Simulation summary

When GdCoPb5 (space group P4/mmm) (-1% biaxial strain in the (001) plane) is calculated with HSE, the atomic volume is 27.2 Å3/atom.
When Ir2Nb3Ti3 (space group No. 25) is calculated with HISS, the atomic volume is 16.1 Å3/atom.